Computed values

r2SCAN on r2SCAN+rVV10 geometries gives a surface Ir atom (bonded to O and 9 Ir, and to Ti of the adsorbate; 1.2 Å below the adsorbate-free surface's top heavy atom; one of 2 alike) beside reacted TiI4 (split into I3Ti (on Ir and O) and I (on Ir)) on Ir(111)-(2×2) with 0.25 ML of O in fcc sites (adsorbed at a surface density of 0.98 × 10¹⁴ per cm²) (remark: other products may be lower) a ground-state Bader charge of Ir of -0.03 e, a Bader charge on Ir in the core-hole state, including the charge of the hole of -0.17 e and a spread of initial-state Ir 4f7/2 binding-energy shifts over like sites (maximum minus minimum) of 0.06 eV.
r2SCAN meta-GGA predicts that Ir on Si's site in TiSi (space group Pnma) has a partial charge on iridium from Bader analysis of -2.27 e, an Ir magnetic moment of 0 μB, a trace of the relaxation volume tensor of 6.5 Å³, a shortest Ir-Si interatomic distance of 2.40 Å and a shortest Ir-Ti interatomic distance of 2.53 Å.
r2SCAN meta-GGA gives Ir on the Ti site in TiRu (space group Pm-3m) a partial charge on iridium from Bader analysis of -0.90 e, an Ir magnetic moment of 0.73 μB, a trace of the relaxation volume tensor of -0.3 Å³, a shortest Ir-Ru interatomic distance of 2.71 Å and a shortest Ir-Ti interatomic distance of 2.96 Å.
r2SCAN meta-GGA predicts that interstitial Ir in H-free amorphous SiOC at 9% C (charge state +1, averaged over the lowest-energy site in each cell) (remark: the glass is a bond-switching model) has an atoms-in-molecules (AIM) charge on Ir of -0.33 e and a M_tot of 0.0 μB.
r2SCAN meta-GGA predicts that Ir on C's site in WC (space group P-6m2) has a partial charge on iridium from Bader analysis of -0.86 e, an Ir magnetic moment of 0 μB, a trace of the relaxation volume tensor of 16.0 Å³, a shortest Ir-W interatomic distance of 2.31 Å and a shortest Ir-C interatomic distance of 2.41 Å.
r2SCAN meta-GGA gives interstitial Ir in amorphous LaAlO3 (charge state +3, averaged over the lowest-energy site in each cell) (remark: a learned potential made the glass) an atoms-in-molecules (AIM) charge on Ir of 1.27 e and a M_tot of 1 μB.
r2SCAN meta-GGA gives Ir on the Ti site in AlTi2N (space group P63/mmc) a partial charge on iridium from Bader analysis of -2.10 e, an Ir magnetic moment of 0 μB, a trace of the relaxation volume tensor of -1.5 Å³, a shortest Ir-N interatomic distance of 2.34 Å, a shortest Ir-Al interatomic distance of 2.54 Å and a shortest Ir-Ti interatomic distance of 2.99 Å.
r2SCAN meta-GGA gives vacancy-mediated migration of Ir in TiB2 (space group P6/mmm) (substitutional on the Ti site, paired with V_Ti) a Bader charge on Ir at the saddle point of -0.32 e, a local magnetic moment on Ir in the transition state of 0 μB, a V_rel (saddle point) of 5.1 Å³, a shortest Ir–B separation in the transition-state geometry of 2.25 Å and a shortest Ir–Ti separation in the transition-state geometry of 2.63 Å.
r2SCAN meta-GGA gives vacancy-mediated migration of Ir in HfB2 (space group P6/mmm) (substitutional on the Hf site, paired with V_Hf) a Bader charge of Ir in the lowest-energy configuration of -0.13 e, a m_Ir, lowest-energy state of 0 μB, a ΔV_rel (ground state) of -5.9 Å³, a shortest Ir–B interatomic distance in the most stable configuration of 2.31 Å and a shortest Ir–Hf interatomic distance in the most stable configuration of 2.96 Å.
r2SCAN meta-GGA gives Ir interstitial migration in Ti2CN (space group I41/amd) (ordered alloy) a Bader charge on Ir at the saddle point of -0.07 e, a local magnetic moment on Ir in the transition state of 0 μB, a V_rel (saddle point) of 28.3 Å³, a shortest Ir–N separation in the transition-state geometry of 1.96 Å, a shortest Ir–C separation in the transition-state geometry of 1.99 Å and a shortest Ir–Ti separation in the transition-state geometry of 2.17 Å.
r2SCAN meta-GGA predicts that vacancy-mediated migration of Ir in TiSi2 (space group Fddd) (on the Ti sublattice, in a pair with one Ti vacancy, cell setting with a < b < c) has a Bader charge of Ir in the lowest-energy configuration of -1.34 e, a m_Ir, lowest-energy state of 0 μB, a ΔV_rel (ground state) of -8.8 Å³, a shortest Ir–Si interatomic distance in the most stable configuration of 2.51 Å and a shortest Ir–Ti interatomic distance in the most stable configuration of 3.19 Å.
r2SCAN meta-GGA predicts that TaIr3 (space group Pm-3m) (Cu₃Au-type structure) has a Bader charge of Ir at the site neighbouring 8 Ir and 4 Ta of -0.59 e and a QTAIM atomic charge of Ta surrounded by 12 Ir of 1.78 e.